rev-vdW-DF2 predicts that a neutral N interstitial (Nᵢ) in hexagonal Rh₆WV in P6̄m2, #187 (24-atom cell, from the pure elements) (remark: doubtful: it includes the strain energy of another functional's geometry) has an E_form of 1.44 eV.

PET-OMat-S (machine-learned potential) gives neutral antisite Al on the Ga sublattice (Al(Ga)) (site 2 of 3) in orthorhombic Al₃Ga₃PSb₅ in Pmm2, #25 (24-atom cell, from the pure elements) an E_form of -0.21 eV.

rVV10 gives neutral antisite S on the Ga sublattice (S(Ga)) (site 1 of 2) in trigonal GaIn₂Se₂S in P3m1, #156 (36-atom cell, from the pure elements) an E_form of 2.05 eV.

r2SCAN+D3(BJ) predicts that a neutral I-on-Cl antisite (1-fold site) in ICl in Cm (32-atom cell, I-rich) has an E_form of -0.54 eV.

r2SCAN+SOC gives neutral antisite Mg on the Sn sublattice (Mg(Sn)) in tetragonal Sn₂La₉Mg in P4/mmm, #123 (24-atom cell, from the pure elements) (remark: doubtful: it includes the strain energy of another functional's geometry) an E_form of 2.01 eV.

hybrid DFT (HSE06) predicts that a neutral Mg monovacancy (V(Mg)) (14-fold site) in monoclinic Al₄Mg₈Ca in C2/m, #12 (26-atom cell, from the pure elements) (remark: doubtful: it includes the strain energy of another functional's geometry) has an E_form of 0.97 eV.

PBEsol+D3(BJ) predicts that a neutral K monovacancy (V(K)) (next to 2 F and 4 H) in tetragonal K₄H₃F in I4/mmm, #139 (32-atom cell, from the pure elements) (remark: doubtful: it includes the strain energy of another functional's geometry) has an E_form of 3.49 eV.

r2SCAN+SOC gives a neutral C self-interstitial (Cᵢ) in rhombohedral Ta₂WTi₂C₅ in R3m, #160 (40-atom cell, from the pure elements) (remark: doubtful: it includes the strain energy of another functional's geometry) an E_form of 5.18 eV.